Calculated properties

With RPBE//rev-vdW-DF2, we obtain for the reaction HCl* → Cl* + H* on Si-terminated C54-TiSi2(111) precovered with 10.3 Cl per nm² (1.36 nm² cell) (remark: the layer has a lower arrangement that the search missed; the surface itself rearranges; counts from the reactant's rearranged layer; may include a further rebuilding of the surface; the saddle is mainly another motion than the bond's breaking) an energy of the transition state relative to the gas-phase reactant of 1.23 eV and an energy of the transition state less that on the clean surface, both relative to the gas of 0.98 eV. With PBE0-D3(BJ)//ωB97X-D3(BJ), we obtain for the gas-phase bond fission of WCl5(C2H4) yielding WCl4(C2H4) + Cl (remark: not checked against measurements; a ground state's spin is unsure) a bond dissociation energy at 0 K of 2.49 eV. With HSE06 + transition-state theory with a kT/h prefactor, we obtain for a •N=Si2 center near the interface of Si4O5N2 on Si(001) (3.7 Å into the amorphous Si4O5N2 from interface 2, total charge 0, reaction: N-H → bare N + H on a nearby anion) (remark: one path at one site in one model; not checked against measurements) a log10 of the zero-point-corrected forward rate per second (at 125 °C) of -23.1, a log10 of the zero-point-corrected forward rate per second (at 400 °C) of -8.2, a log10 of the zero-point-corrected reverse rate per second (at 125 °C) of 9.5 and a log10 of the zero-point-corrected reverse rate per second (at 400 °C) of 11.1. Calculations on Hf0.5Zr0.5O2:Ce (Pca2₁, Ce on 25% of cation sites) (stress-free, one quasi-random Hf12Zr12Ce8O64 cell, uniform polarization reversal with oxygen crossing the cation planes, through Pbcm) with DFT-PBEsol (remark: the same calculation in r2SCAN+rVV10 missed its lab check; real films switch at far lower fields) yield an intrinsic coercive field from the path's steepest slope (forward) of 13.6 MV/cm and an intrinsic coercive field from the path's steepest slope (backward) of 13.9 MV/cm. With HSE06 on r2SCAN geometries, we obtain for an In atom (neighbours O at 2.07, 2.08, 2.12, 2.17 and 2.22 Å; nearest metal Ga at 2.84 Å; 5.06 Å from the defect) at an O vacancy (charge +1; the missing O was bonded to 1 In and 2 Ga; nearest metals In at 1.7 Å, Ga at 1.8 Å, Ga at 2.3 Å, Ga at 3.2 Å and Ga at 3.6 Å) in low-density amorphous InGaZnO4 (4.75 g/cm³) (remark: not checked against measurements; a learned potential made the glass; this method's Ga and In couplings were 30 to 70% too small in two measured radicals; the isotropic part lacks core polarization; this form is never the stable one in HSE06) an isotropic ¹¹⁵In hyperfine coupling of 273 MHz, a principal ¹¹⁵In hyperfine value (smallest in size) of 267 MHz, a principal ¹¹⁵In hyperfine value (middle in size) of 267 MHz and a principal ¹¹⁵In hyperfine value (largest in size) of 287 MHz. Calculations on the Mn–Mn pair (neutral atoms, isolated) (lowest electronic state found, relative to the separate atoms) with scalar-relativistic CCSD(T) (remark: not checked against measurements) yield an interaction energy (1.2 Å apart) of 17.68 eV, an interaction energy (1.3 Å apart) of 10.22 eV, an interaction energy (1.4 Å apart) of 6.456 eV, an interaction energy (1.5 Å apart) of 4.720 eV, an interaction energy (1.6 Å apart) of 4.607 eV and an interaction energy (2.2 Å apart) of 1.543 eV. Calculations on a zinc-on-silicon substitution in low quartz (silicon(IV) oxide) (in its lowest form at each charge) with DFT-r2SCAN (remark: the supercell may bias an open shell's anisotropy; not checked against measurements) yield a slope of the formation energy with tensile biaxial strain in the (001) plane (charge -1, Fermi level at the valence band top) of -56 meV/%, a slope of the formation energy with tensile strain under uniaxial stress along [100] (charge -1, Fermi level at the valence band top, minimum over orientations) of -32 meV/% and a slope of the formation energy with tensile strain under uniaxial stress along [100] (charge -1, Fermi level at the valence band top, maximum over orientations) of -5 meV/%. Calculations on a nitrogen-on-aluminum antisite defect in AlN (aluminium nitride) (net spin 1 μB at charge -1 and 2 μB at charge -2) with DFT-r2SCAN (remark: the carrier changes its orbital on the way; one vibration describes it poorly; such barriers missed their lab check, and real ones can be far lower) yield a classical capture barrier from the configuration-coordinate curves (electron capture at charge -1) of 0.19 eV.